Computed values

With r²SCAN+rVV10 shifted to the HSE06 gap, we obtain for rhombohedral NaYTeSe [#160] a RI (long-wavelength limit) of 2.49, a high-frequency dielectric constant ε<sub>∞</sub> of 6.21, a n at 589 nm of 2.73, a static electronic birefringence of 0.149, a birefringence Δn at 589 nm of 0.253 and a direct absorption onset at α = 1 μm⁻¹ of 3.03 eV. Calculations on rhombohedral CsLi<sub>2</sub>LaI<sub>6</sub> [#148] with r²SCAN shifted to the HSE06 gap + spin-orbit coupling yield a RI (long-wavelength limit) of 1.81, a high-frequency dielectric constant ε<sub>∞</sub> of 3.26, a n at 589 nm of 1.85, a static electronic birefringence of 0.024, a birefringence Δn at 589 nm of 0.030 and an Abbe value of 23. Calculations on Fe2CrAl [P4mm] with r2SCAN yield an avg. Bader vol. (Fe) of 15.2 Å³, an avg. Bader vol. (Cr) of 11.5 Å³ and an avg. Bader vol. (Al) of 7.6 Å³. Calculations on cubic Mn<sub>2</sub>RuAs [#216] with r2SCAN yield a distance between the nearest manganese and arsenic atoms of 2.62 Å, a minimum Mn–Mn interatomic distance of 2.62 Å and a distance between the nearest manganese and ruthenium atoms of 2.62 Å.